formula & space group & case & theory & remark & result \\
\hline
monoclinic zirconia & - & Cl replacing O (ClO), site 4e, (x, y, z) = (0.43, 0.17, 0.66), μ limit with the lowest defect E$_{form}$ & r2SCAN with HSE06 band edges & further charges may be stable & defect formation energy with E$_{F}$ halfway between the VBM and CBM 0.64 eV \\
LiNbO3-type lithium tantalate & - & Cl replacing O (ClO) & HSE & further charges may be stable & (1+/0) CTL above the VBM 5.10 eV; donor ionization energy (1+/0) 0.30 eV \\
KLaTe$_{2}$ & R-3m & La monovacancy (VLa) & r2SCAN+rVV10 with HSE06 band edges & further charges may be stable & (3+/2+) CTL above the VBM 0.16 eV; (3+/2+) CTL below the CBM 2.05 eV; (2+/1+) CTL above the VBM 0.40 eV; (2+/1+) CTL below the CBM 1.80 eV; (1+/2-) CTL above the VBM 0.90 eV; (1+/2-) CTL below the CBM 1.30 eV \\
IGZO & P2/m & complex of Mg replacing Zn and N replacing O (MgZn–NO), ordered arrangement of the alloy atoms & HSE & Mg_Zn–N_O(+5) has rearranged away from the named sites; Mg_Zn–N_O(+5) may not be converged; N_O(+5) may not be converged & E$_{b}$ (> 0 is attractive) for p-type limit, E$_{F}$ = E$_{v}$ -0.55 eV \\